Computed values

Task: estimate the HSE06 on r2SCAN geometries result for an In atom (bonded to 5 O and 1 H; to 6 O without the defect; 1.97 Å from the defect) at an O vacancy holding one H (charge +1; as H on metal; the missing O was bonded to 2 In and 1 Zn; nearest metals Zn at 2.1 Å, In at 2.1 Å, In at 2.1 Å, Ga at 3.0 Å and Zn at 3.5 Å) in amorphous InGaZnO4 generated with a cooling rate of 3 K/ps (remark: such values missed their lab check, which had only other elements; a learned potential made the glass; the sign means little, as η is near 1).
Answer: ¹¹⁵In NMR quadrupolar coupling parameter C_Q -211 MHz

Task: estimate the ωB97M-V//r2SCAN+rVV10 result for the reaction O-H* + Hf(NMe2)4 → O-Hf(NMe2)3* + HNMe2 (Hf(NMe2)4 = tetrakis(dimethylamido)hafnium) at a full inhibitor layer of 1,3-dimethylimidazol-2-ylidene (bound by IMe + H* → C5H9N2*; 0.7 per nm²) on OH-terminated amorphous SiO2 (4.1 OH nm⁻²) (1.45 nm² periodic slab model) (remark: not checked against measurements; from a constrained structure, not a true saddle; one patch of a glass that a learned potential made; the slab has a lower form).
Answer: energy of the transition state with respect to the separated reactants -0.93 eV and activation energy Ea referenced to the adsorbed state 0.54 eV

Q: What does rev-vdW-DF2 give for a 3-atom Ru cluster on chlorinated monoclinic HfO2(-111), with 2.3 terminal Cl and 6.9 bridging Cl per nm² (lowest form found, including any reaction with the surface) (remark: the same calculation in r2SCAN+rVV10 missed its lab check; may include a change of the surface itself; it reacts with the surface, and a lower structure may well be missing)?
A: The energy gain per atom on clustering of isolated adatoms (positive if clustering is favorable) is 0.55 eV, the excess energy per atom relative to the bulk metal is 2.48 eV and the energy released per atom on forming the adsorbed cluster from free gas-phase atoms (positive if exothermic) is 4.68 eV.